First-principles data

Task: estimate the PBEsol result for Al5P3O3 in Pmm2 (remark: without LO-TO splitting).
Answer: highest zone-center phonon frequency 1052 cm⁻¹

Task: estimate the PBEsol result for NbAg4 in I4/m (-3% (001) biaxial strain, out-of-plane dimension fixed).
Answer: lowest optical phonon at the zone centre (negative if imaginary) 132.9 cm⁻¹

Task: estimate the BEEF-vdW result for In3GaBi4 in P-43m.
Answer: formation energy 0.02 eV per atom

Task: estimate the mTASK result for CsSiS3 in P-1 ([100] axis strained uniaxially by +0.75%).
Answer: theoretical smallest direct gap 4.016 eV

Task: estimate the rVV10 result for PbBi2O4 in R-3m.
Answer: theoretical smallest direct gap 2.213 eV

Task: estimate the r²SCAN result for RbKAu2SeS in Amm2 (+1% (001) biaxial strain).
Answer: theoretical band gap 2.26 eV

Q: What does PBEsol+DMFT give for CoPt5Ni2 in I4/mmm?
A: The largest lasting moment of a d shell in the paramagnet is 1.879 μB and the largest instantaneous moment of a d shell is 2.045 μB.

Q: What does PBEsol+DMFT give for RuAuZnSn in F-43m?
A: The largest lasting moment of a d shell in the paramagnet is 0.295 μB, the largest instantaneous moment of a d shell is 1.427 μB and the mass enhancement of the quasiparticles is 1.295.

Q: What does PBEsol give for Ca3InO in Pm-3m (remark: without LO-TO splitting)?
A: The highest zone-center phonon frequency is 271 cm⁻¹.

Task: estimate the PBEsol result for Fr2MoCuI6 in Fm-3m (remark: not the ground state; without LO-TO splitting).
Answer: highest zone-center phonon frequency 168 cm⁻¹

Task: estimate the HSE06 result for NiPtAl2 in Fm-3m.
Answer: lowest optical phonon at the zone centre (negative if imaginary) 116.4 cm⁻¹

Q: What does PBEsol give for Nb5Al3 in Cmmm (on the lattice of Nb5In3)?
A: The lowest optical phonon at the zone centre (negative if imaginary) is 124.1 cm⁻¹.